DFT results

r2SCAN+D4 run on hexagonal GeSb2Te4 (space group R-3m) finished: closest approach in energy of the top valence band to the next lower band around the VBM = 0.59 eV, smallest principal effective mass of holes = 0.09 m_0, largest principal effective mass of holes = 0.69 m_0, separation ΔE between the top valence band and the next lower band at the hole band edge = 1.17 eV, n-type Fermi surface complexity factor Nv*K* = 15.1
r2SCAN run on Sb2SeS2 (space group P3m1) finished: ρ_calc = 4.83 g/cm3, ΔE vs. competing phases = 57 meV atom⁻¹, cohesive energy of the solid = 2.95 eV/atom